zincblende GeSi (space group F-43m), H in an interstitial position (H<sub>i</sub>)
functional: r2SCAN with HSE06 band edges
most positive stable charge state: 1 e
lowest stable charge state: -1 e

zincblende BP, substitutional copper on the boron site
functional: HSE06
remark: this method missed its lab check
most positive stable charge state: 1 e
lowest stable charge state: -2 e

GaAs, Mn in an interstitial position (Mn<sub>i</sub>)
functional: DD-RSH-CAM
remark: a lower state may be missing; a further charge may be stable; this method missed its lab check
most positive stable charge state: 2 e
lowest stable charge state: 0.00 e

In<sub>3</sub>AlAs<sub>4</sub> (space group P-43m), substitutional Ge impurity at the In site (GeIn), atomically ordered alloy
functional: DD-RSH-CAM
remark: this method missed its lab check
most positive stable charge state: 1 e
lowest stable charge state: 0.00 e

h-BN (space group P63/mmc), Co on B's site
functional: HSE06
remark: this method missed its lab check
most positive stable charge state: 1 e

Pb<sub>2</sub>ZrTiO<sub>6</sub> (space group R3m), Zn in an interstitial position (Zn<sub>i</sub>)
functional: HSE06
remark: a lower state may be missing; a further charge may be stable; this method missed its lab check
most positive stable charge state: 2 e
lowest stable charge state: 0.00 e

FeSi-type RuSi, substitutional Cl impurity at the Si site (ClSi)
functional: HSE06
remark: a further charge may be stable; this method missed its lab check
most positive stable charge state: 1 e
lowest stable charge state: 0.00 e

alpha-Si3N4 (space group P31c), interstitial P
functional: HSE06
remark: a lower state may be missing; a further charge may be stable; this method missed its lab check
most positive stable charge state: 3 e
lowest stable charge state: -3 e